Simulation summary

At the SCAN level, Bi3Y2LuO9 (P31m) (remark: doubtful: it includes the strain energy of another functional's geometry) shows a mixing energy relative to BiYO3 and BiLuO3 in the P3m1 structure of 0.860 meV/atom.